DFT results

At the r²SCAN+rVV10 level, Hf2Ta2Se2Te5S [Cm] shows a lattice parameter a of 13.00 angstrom, a b-axis lattice constant of 7.513 angstrom, a c lattice constant of 9.218 angstrom and a conventional-cell β of 134.3 °.

According to rVV10, a free-standing 2D crystal of MnCoSe2 [P-4m2] (2 monolayers) (remark: doubtful) has an electronic DOS in a window of about ±0.2 eV centered on the Fermi energy of 0.920 states/eV per atom, a spin polarisation near the Fermi level of -10.65 % and a maximum site-projected spin moment of 2.502 μB.

According to HSE06, a (10-10) slab of Mg6MnGa2 (film thickness ~14 Å, plane indexed on the ordered lattice, Al replacing the outermost Ga atoms) has an electronic DOS in a window of about ±0.2 eV centered on the Fermi energy of 0.396 states/eV per atom, a spin polarisation near the Fermi level of -4.30 % and a maximum site-projected spin moment of 4.358 μB.

At the HSE06 level, Cu at the Ag position in YAgIn5 [P4/mmm] (1/4 substitution) shows a substitutional energy of -0.09 eV.